* bilayer of MoSSe (S-Mo-Se from the bottom) on MoSSe (Se-Mo-S from the bottom) with its upper layer shifted 5/12 of the cell's long diagonal from AbA AbA stacking, at +2% biaxial strain, sites lettered from the bottom, anions in capitals, AbA BcB is at 1/3: r²SCAN+rVV10 (remark: not checked against measurements) stacking energy relative to AbA BcB 9.70 meV per unit cell, interlayer gap Δz between the interfacial atomic planes 3.098 Å, electrostatic potential offset between vacuum plateaus (top minus bottom) -45.6 mV
* a bilayer of WSSe (S-W-Se from the bottom) on WSSe (Se-W-S from the bottom) in AbA AbA stacking, at +4% biaxial strain, sites lettered from the bottom, anions in capitals: HSE06-D3(BJ) on r²SCAN+rVV10 geometries (remark: not checked against measurements; sensitive to the layer spacing, which this method didn't relax) stacking energy relative to AbA BcB 142.25 meV per unit cell
* bilayer of H-MoSTe (Te-Mo-S from the bottom) on H-MoSTe (S-Mo-Te from the bottom) in AbA AbA stacking, sites lettered from the bottom, anions in capitals: HSE06-D3(BJ) on r²SCAN+rVV10 geometries (remark: not checked against measurements; sensitive to the layer spacing, which this method didn't relax) stacking energy relative to AbA BcB 137.11 meV per unit cell